A Ga_Ca center in Ca3Ga2P4 in C2/c, No. 15 (site 4e at 0 0.1 0.25) was studied in r2SCAN with HSE06 band edges (remark: further charges may be stable), where its zero-phonon transition energy for electron capture by the q = 0 defect equals 1.06 eV, its structural relaxation energy after a defect of charge 0 captures an electron equals 0.33 eV, its average phonon energy ⟨ħω⟩ for electron trapping at a defect of charge 0 equals 25 meV, its S (Huang–Rhys, lower bound) for e⁻ capture at q = 0 equals 13.1, its classical nonradiative multiphonon (NMP) barrier for electron capture in charge state 0 equals 0.40 eV and its vertical emission energy for radiative electron capture by the 0 state equals 0.73 eV.
Within r2SCAN+rVV10, Co(ClO4)2 in R-3, No. 148 is found to have a layer exfoliation energy of 12.4 meV Å⁻², an E_exfoliation of 22 meV atom⁻¹, an ionisation energy I of the free-standing layer of 7.66 eV and an electron affinity of the monolayer of 5.81 eV.
Within r2SCAN+rVV10, the (201) surface of Bi4SeS5 in C2/m, No. 12 (top layer half a plane of Se, then S) is found to have a computed electronic band gap of the surface of 0.72 eV.
The (10-11) surface of Ca3(BO3)2 in R-3c (ending in O over CaBO, from the bulk band edges) was studied in HSE, where its EA equals -2.0 eV.